Simulation summary

GLLB-SC gives TiF$_{2}$Br$_{2}$ (Cmmm) a computed minimum direct band gap of 1.871 eV.

DFT-HSE06 gives ZB indium phosphide a computed minimum direct band gap of 1.036 eV. Experiment gives InP (F-43m) a band gap of 1.34 eV (298 K).

DFT-PBEsol predicts that TiHf$_{3}$N$_{4}$ (P2$_{1}$/m) ((100)-plane biaxial strain: +1.2%) has a longest Ti–neighbour distance in the first coordination sphere of 2.282 Å and an out-of-plane strain normal to (100) of -0.820 %.

DFT-r2SCAN predicts that HfLaNO$_{2}$ (I2$_{1}$2$_{1}$2$_{1}$) has a m$_{e}$* of 0.66 m0.

DFT-PBE gives InTlK$_{2}$ (F-43m) an incompressibility of 14 GPa.

r2SCAN+D3(BJ) gives Yb (Fm-3m) a D(E) averaged from about 0.2 eV below to about 0.2 eV above E$_{F}$ of 0.775 states/eV per atom, a mean Fermi velocity ⟨v$_{F}$⟩ of 3.439 10⁵ m/s and an energy relative to bcc of 2.80 meV atom⁻¹.

PET-OMAD-S (machine-learned potential) predicts that Ti$_{4}$CuLiS$_{8}$ (F-43m) has an atomic volume of 17 Å^3/atom.

DFT-PBE predicts that Mn$_{2}$DyP$_{2}$ (C2/c) has a formation energy per atom of -0.6 eV/atom.

DFT-PBEsol predicts that Ni2In-type InCu$_{2}$ has a formation energy per atom of 0.1 eV/atom. As measured, it has a formation enthalpy of -24 kJ/mol (η).

DFT-PBE predicts that VNb$_{3}$Se$_{4}$Te$_{4}$ (P3m1) ((10-10)-plane biaxial strain: +2%) has a D(E) averaged from about 0.4 eV below to about 0.4 eV above E$_{F}$ of 0.704 states/eV per atom, a spin polarization near the Fermi level of -3.27 % and a largest local spin magnetic moment μ$_{spin}$ of 1.178 μB.

rev-vdW-DF2 gives ReMoS$_{2}$Te$_{2}$ (P-6m2) (under 6 GPa) a D(E) averaged from about 0.2 eV below to about 0.2 eV above E$_{F}$ of 0.384 states/eV per atom.

PET-OMat-S (machine-learned potential) gives W3Ru3P2 (Pm) a lowest zone-center optical phonon frequency (negative if imaginary) of 82.87 cm⁻¹.

MACE-MPA-0 (machine-learned potential) predicts that SnTiSr$_{2}$O$_{6}$ (P4/mmm) (ordered P4/mmm structure with 33% unlike-atom pairs) has an atomic volume of 13 Å^3/atom.

DFT-r2SCAN predicts that Zn7S4Se3 (R3m) (+0.8% biaxial strain in the (0001) plane) has an out-of-plane strain normal to (0001) of -0.465 %.

DFT-r2SCAN predicts that InGaO$_{3}$ (R-3) has a computed minimum direct band gap of 2.552 eV. Measurements on InGaO3 (β-Ga2O3 type, C2/m) find a band gap of 3.3 eV (approximate).

DFT-HSE06 predicts that ScGaO3 (R3c) has a computed minimum direct band gap of 5.259 eV.

DFT-PBE gives AgMo$_{3}$ (Pm-3m) (remark: without LO-TO splitting) a maximum zone-center phonon frequency (no LO-TO splitting) of 226 cm⁻¹.

WC predicts that Co$_{2}$GeSi (P4/mmm) has a D(E) averaged from about 0.2 eV below to about 0.2 eV above E$_{F}$ of 0.552 states/eV per atom, a mean Fermi velocity ⟨v$_{F}$⟩ of 3.698 10⁵ m/s, a spin polarization near the Fermi level of -16.51 % and a largest local spin magnetic moment μ$_{spin}$ of 0.488 μB.

DFT-PBE gives Ga2Al3P5 (I-4m2) (at 3 GPa) a lowest zone-center optical phonon frequency (negative if imaginary) of 82.45 cm⁻¹, a mean electronic dielectric constant ε$_{∞}$ of 8.943 and a n$_{avg}$ (long-wavelength limit, mean over directions) of 2.990.

DFT (LDA) gives Ca$_{3}$BN$_{3}$ (P4/mmm) (+2.25% [100] uniaxial strain, lateral dimensions fixed) a m$_{e}$* of 0.36 m0.

DFT-PBEsol gives HgMn$_{3}$STe$_{3}$ (P3m1) an atomic volume of 29 Å^3/atom.

revPBE gives AlV (P-6m2) ((0001)-plane biaxial strain: +3%) a D(E) averaged from about 0.2 eV below to about 0.2 eV above E$_{F}$ of 0.761 states/eV per atom, a mean Fermi velocity ⟨v$_{F}$⟩ of 3.416 10⁵ m/s, a strain energy E$_{s}$ of 24.48 meV atom⁻¹ and a mean in-plane stress σ$_{∥}$ (positive = tensile) of 8.040 GPa.

DFT-PBEsol gives Pb2SeTe (P3m1) a formation energy per atom of -0.3 eV/atom.

DFT-r2SCAN gives Ti$_{3}$CaBa$_{2}$O$_{9}$ (Cmm2) a m$_{e}$* of 0.67 m0.